Ge(110) with a single hydrogen atom chemisorbed on each first-layer germanium atom, etch step (*Ge)(*GeH)2Ge• + NF3(g) → (*Ge)(*GeH)2GeF + NF2(g) (the dangling bond taking F from NF3), computational cell spanning 1.36 nm² in the surface plane
functional: r2SCAN+rVV10
Ge-F distance at the transition state (a bond that the reaction forms): 2.62 Å
fluorine–nitrogen separation in the transition state for the bond that breaks: 1.53 Å
TS imag. freq. (lower limit): 410 1/cm